Simulation summary

HSE06 gives substitutional germanium complexed with substitutional magnesium (Ge_C–Mg_C) in diamond (carbon) (net magnetization 0 μB (q = 0), 1 μB (q = -1)) (remark: it has rearranged away from the named sites) a (0/1−) level relative to the valence band maximum of 4.54 eV and a (0/1−) level's depth below the conduction band minimum of 0.76 eV.
r²SCAN+rVV10 with HSE06 band edges predicts that gold at the germanium position (Au_Ge) in cristobalite-like germanium diselenide [I-42d, No. 122] (remark: spin-orbit coupling matters here, and is left out; less sure for a partly filled d or f shell) has a (1+/0) level relative to the valence band maximum of 0.37 eV, a (1+/0) level's depth below the conduction band minimum of 2.00 eV, a (0/1−) level relative to the valence band maximum of 0.69 eV, a (0/1−) level's depth below the conduction band minimum of 1.68 eV, a (1−/2−) level relative to the valence band maximum of 1.74 eV and a (1−/2−) level's depth below the conduction band minimum of 0.64 eV.
HSE06 predicts that interstitial P in zinc-blende InP [F-43m] (net spin 1 μB at charge 0 and 0 μB at charge -1) has a (0/1−) level relative to the valence band maximum of 1.30 eV and a (0/1−) level's depth below the conduction band minimum of 0.05 eV.
DD-r²SCAN gives hafnium at the aluminum position complexed with zinc at the aluminum position (Hf_Al–Zn_Al) in wurtzite aluminum nitride [P63mc, No. 186] (ground-state structure at each charge state q) (remark: not checked against measurements) a (1+/0) level relative to the valence band maximum of 0.89 eV, a dε(+1/0)/dP, referenced to the VBM of -3 meV/GPa and a pressure coefficient of the depth of the (+1/0) charge transition level below the conduction band edge of 47 meV/GPa.
r²SCAN+rVV10 with HSE06 band edges gives copper at the antimony position (Cu_Sb) in orthorhombic antimony triselenide [Pnma, No. 62] (Wyckoff position 4c, coordinated by 5 Se at an average distance of 2.84 Å) (remark: a charge may not be stable; less sure for a partly filled d or f shell; a lower state may be missing; this method missed its lab check) a (2−/4−) level relative to the valence band maximum of 1.32 eV and a (2−/4−) level's depth below the conduction band minimum of 0.09 eV.
DD-RSH-CAM predicts that rhenium at the aluminum position (Re_Al) in B3 aluminum arsenide (remark: spin-orbit coupling matters here, and is left out; less sure for a partly filled d or f shell) has a (2+/1+) level relative to the valence band maximum of 0.30 eV, a (2+/1+) level's depth below the conduction band minimum of 1.93 eV, a (1+/0) level relative to the valence band maximum of 0.79 eV, a (1+/0) level's depth below the conduction band minimum of 1.44 eV, a (0/1−) level relative to the valence band maximum of 2.05 eV and a (0/1−) level's depth below the conduction band minimum of 0.19 eV.
DD-r²SCAN gives Sn on Si's site next to interstitial N in diamond cubic Si [Fd-3m] (net spin 0 μB at charge +1 and 1 μB at charge 0) a (1+/0) level relative to the valence band maximum of 0.56 eV and a (1+/0) level's depth below the conduction band minimum of 0.59 eV.
DD-r²SCAN gives gallium at the zirconium position (Ga_Zr) in monoclinic zirconium dioxide [P21/c, No. 14] (net magnetization 1 μB (q = 0), 0 μB (q = -1)) (remark: the same atoms are lower as another defect) a (0/1−) level relative to the valence band maximum of 1.27 eV and a (0/1−) level's depth below the conduction band minimum of 4.74 eV.
HSE06 predicts that interstitial Mg in InAl3As4 [P-43m] (an ordered alloy) (remark: a lower state may be missing; the guest may have taken a host atom's site; this method missed its lab check) has a (2+/0) level relative to the valence band maximum of 1.65 eV and a (2+/0) level's depth below the conduction band minimum of 0.50 eV.
r²SCAN with HSE06 band edges predicts that cobalt at the tantalum position (Co_Ta) in ferroelectric lithium tantalate (remark: less sure for a partly filled d or f shell; the host's gap is unsure; this method missed its lab check) has a (4+/3+) level relative to the valence band maximum of 1.00 eV, a (4+/3+) level's depth below the conduction band minimum of 4.44 eV, a (3+/1+) level relative to the valence band maximum of 1.18 eV and a (3+/1+) level's depth below the conduction band minimum of 4.25 eV.
DD-RSH-CAM predicts that B on Sc's site in ScAl7N8 [Cm] (an ordered alloy) (remark: a charge may not be stable; the carriers may be the host's own) has a (2+/1+) level relative to the valence band maximum of 0.01 eV and a (2+/1+) level's depth below the conduction band minimum of 5.99 eV.
DD-r²SCAN gives vanadium at the silicon position complexed with a hydrogen interstitial defect in 4H-silicon carbide (at a hexagonal (h) Si lattice site, total spin moment 2 μB in the 0 charge state and 1 μB in the -1 charge state, a metastable rather than ground state in the 0 charge state) a (0/1−) level relative to the valence band maximum of 2.14 eV and a (0/1−) level's depth below the conduction band minimum of 1.36 eV.
HSE06 predicts that cerium at the gallium position (Ce_Ga) in alpha-gallium(III) oxide (remark: less sure for a partly filled d or f shell; a charge may not be stable; the carriers may be the host's own; the host's gap may be too narrow; not checked against measurements) has a (2+/1+) level relative to the valence band maximum of 0.19 eV and a (2+/1+) level's depth below the conduction band minimum of 4.45 eV.
r²SCAN with HSE06 band edges gives cobalt at the indium position (Co_In) in indium gallium zinc oxide (ZnInGaO4) [R3m, No. 160] (remark: less sure for a partly filled d or f shell; the host's gap may be too narrow; this method missed its lab check) a (1+/0) level relative to the valence band maximum of 1.16 eV, a (1+/0) level's depth below the conduction band minimum of 1.87 eV, a (0/1−) level relative to the valence band maximum of 2.62 eV and a (0/1−) level's depth below the conduction band minimum of 0.40 eV.
G0W0@r²SCAN + r²SCAN relaxation energies gives lithium at the hafnium position (Li_Hf) in ordered Hf0.5Zr0.5O2 [P21, No. 4] (chemically ordered alloy) (remark: a charge may not be stable; the host's gap may be too narrow; the carriers probably lie mostly on the host's atoms; not converged with the cell's size; not checked against measurements) a (1+/0) level relative to the valence band maximum of 1.20 eV.
HISS gives Na on Ga's site in zinc-blende GaAs [F-43m] (net spin 1 μB at charge -1 and 0 μB at charge -2) (remark: this method missed its lab check) a (1−/2−) level relative to the valence band maximum of 0.64 eV and a (1−/2−) level's depth below the conduction band minimum of 1.08 eV.
r²SCAN with HSE06 band edges gives calcium at the tantalum position (Ca_Ta) in anosovite-type tantalum(V) nitride (Wyckoff position 4c, coordinated by 6 N at an average distance of 2.08 Å) (remark: a lower state may be missing; not converged with the cell's size) a (1+/0) level relative to the valence band maximum of 0.92 eV and a (1+/0) level's depth below the conduction band minimum of 1.35 eV.
HSE06 on r²SCAN geometries predicts that a single W impurity in OSG (SiCOH) with a CH3/Si ratio of 1 (averaged over cells with only the lowest-energy site of each counted) (remark: not checked against measurements; the glass is a bond-switching model) has a (2+/1+) level relative to the valence band maximum of 1.57 eV and a (1+/0) level relative to the valence band maximum of 3.05 eV.
DD-RSH-CAM gives rhodium at the aluminum position (Rh_Al) in ordered Ga0.25Al0.75P [P-43m, No. 215] (chemically ordered alloy) (remark: less sure for a partly filled d or f shell; a charge may not be stable) a (2+/1+) level relative to the valence band maximum of 0.23 eV, a (2+/1+) level's depth below the conduction band minimum of 2.23 eV, a (1−/2−) level relative to the valence band maximum of 2.43 eV and a (1−/2−) level's depth below the conduction band minimum of 0.03 eV.
DD-RSH-CAM predicts that gold at the magnesium position (Au_Mg) in rutile magnesium fluoride [P42/mnm, No. 136] (remark: spin-orbit coupling matters here, and is left out; less sure for a partly filled d or f shell; the carriers may be the host's own; a charge may not be stable; the host's gap may be too wide; this method missed its lab check) has a (2+/1+) level relative to the valence band maximum of 3.48 eV and a (2+/1+) level's depth below the conduction band minimum of 10.74 eV.
r2SCAN predicts that N on O's site next to Si on Al's site in θ-Al2O3 [C2/m] (in its lowest form at each charge) (remark: its two charges lie on unlike sites or axes; not checked against measurements) has a (1+/0) level relative to the valence band maximum of 0.92 eV, a dε(+1/0)/dP, referenced to the VBM of -5 meV/GPa and a pressure coefficient of the depth of the (+1/0) charge transition level below the conduction band edge of 50 meV/GPa.
HSE06 gives magnesium at the hafnium position complexed with a hydrogen interstitial defect (Mg_Hf–H_i) in monoclinic hafnia [P21/c, No. 14] (net magnetization 0 μB (q = +1), 1 μB (q = 0)) (remark: one charge is never the lowest (negative U)) a (1+/0) level relative to the valence band maximum of 1.44 eV and a (1+/0) level's depth below the conduction band minimum of 4.28 eV.
HSE06 gives a boron vacancy (V_B) in h-boron nitride (net spin moment: 1 μB for charge -2, 0 μB for charge -3, metastable defect configuration for charge -2) (remark: an unsure charge correction) a (2−/3−) level relative to the valence band maximum of 4.24 eV and a (2−/3−) level's depth below the conduction band minimum of 1.30 eV.
DD-RSH-CAM gives interstitial W in MgZn3Se4 [P-43m] (an ordered alloy) (remark: a lower state may be missing; spin-orbit coupling matters here, and is left out; less sure for a partly filled d or f shell; this method missed its lab check) a (3+/2+) level relative to the valence band maximum of 1.35 eV, a (3+/2+) level's depth below the conduction band minimum of 2.02 eV, a (2+/1+) level relative to the valence band maximum of 2.15 eV, a (2+/1+) level's depth below the conduction band minimum of 1.22 eV, a (1+/0) level relative to the valence band maximum of 2.84 eV and a (1+/0) level's depth below the conduction band minimum of 0.53 eV.
G0W0@r²SCAN + r²SCAN relaxation energies gives germanium at the zinc position (Ge_Zn) in ordered Mg0.125Zn0.875Se [F-43m, No. 216] (ordered alloy, Wyckoff position 4b, coordinated by 4 Se at an average distance of 2.47 Å) (remark: the host's gap may be too narrow; not converged with the cell's size; not checked against measurements) a (2+/1+) level relative to the valence band maximum of 1.26 eV and a (1+/0) level relative to the valence band maximum of 1.49 eV.
HSE06 predicts that a cobalt interstitial defect (Co_i) in PZT 50/50 (Pb2ZrTiO6) [R3m, No. 160] (remark: a lower state may be missing; less sure for a partly filled d or f shell; a charge may not be stable; the carriers may be the host's own; the host's gap is unsure; this method missed its lab check) has a (0/1−) level relative to the valence band maximum of 3.35 eV and a (0/1−) level's depth below the conduction band minimum of 0.57 eV.
r²SCAN+rVV10 on r²SCAN geometries predicts that Mn_i in a-SiN:H ([H] = 20 at.%) (averaged over cells with only the lowest-energy site of each counted) (remark: not checked against measurements; the glass is a bond-switching model; the guest binds to a flaw of the glass in some cells) has a (2+/0) level relative to the valence band maximum of 1.48 eV.
DD-r²SCAN predicts that nitrogen at the oxygen position complexed with a hydrogen interstitial defect (N_O–H_i) in cubic scandia (ground-state structure at each charge state q) (remark: the pair may not be bound; not checked against measurements) has a (0/2−) level relative to the valence band maximum of 5.23 eV, a dε(0/-2)/dP, referenced to the VBM of 13 meV/GPa and a pressure coefficient of the depth of the (0/-2) charge transition level below the conduction band edge of -5 meV/GPa.
DD-r²SCAN gives a magnesium vacancy (V_Mg) in magnesium oxide (MgO) [Fm-3m, No. 225] (net magnetization 2 μB (q = 0), 1 μB (q = -1)) a (0/1−) level relative to the valence band maximum of 1.90 eV and a (0/1−) level's depth below the conduction band minimum of 6.73 eV.
DD-r²SCAN gives interstitial phosphorus (P_i) in zinc-blende gallium phosphide [F-43m, No. 216] (net spin moment: 0 μB for charge +1, 1 μB for charge 0, metastable defect configuration for charge 0) a (1+/0) level relative to the valence band maximum of 1.64 eV and a (1+/0) level's depth below the conduction band minimum of 0.71 eV.
r²SCAN with HSE06 band edges predicts that Rh on In's site in InAl3P4 [P-43m] (an ordered alloy) (remark: less sure for a partly filled d or f shell; the host's gap may be too narrow) has a (2+/1+) level relative to the valence band maximum of 0.31 eV, a (2+/1+) level's depth below the conduction band minimum of 2.09 eV, a (1+/0) level relative to the valence band maximum of 0.91 eV, a (1+/0) level's depth below the conduction band minimum of 1.49 eV, a (0/1−) level relative to the valence band maximum of 1.32 eV and a (0/1−) level's depth below the conduction band minimum of 1.08 eV.
HSE06 predicts that F on N's site next to S on N's site in wurtzite GaN [P63mc] (in its lowest form at each charge) (remark: the pair may not be bound; its two charges lie on unlike sites or axes; not checked against measurements) has a (3+/1+) level relative to the valence band maximum of 1.85 eV, a dε(+3/+1)/dP, referenced to the VBM of -7 meV/GPa and a pressure coefficient of the depth of the (+3/+1) charge transition level below the conduction band edge of 45 meV/GPa.